Computed values

## Al7BN8 [Cm, no. 8], platinum-on-boron substitution, chemically ordered alloy
HSE results
shortest Pt–N bond length, q = -1: 2.09 Å
Pt off-site displacement, q = -1: 0.39 Å
shortest Pt–N bond length, q = -2: 2.17 Å
Pt off-site displacement, q = -2: 0.40 Å
shortest Pt–N bond length, q = -3: 2.15 Å
Pt off-site displacement, q = -3: 0.57 Å